PtSbTe (space group P2_13), compare: mixture by LDA against the same mixture relaxed again → formation energy with respect to competing phases (LDA) 40 meV per atom
A15 HgTi3 (space group Pm-3n) by DFT-r2SCAN → CIELAB chroma 9, L* value 82, a* (CIE 1976 L*a*b*) 0.00, color coordinate b* 9, smallest eigenvalue of the plasma frequency tensor 2.19 eV, second-largest principal plasma energy ħω_p as a fraction of the largest 0.93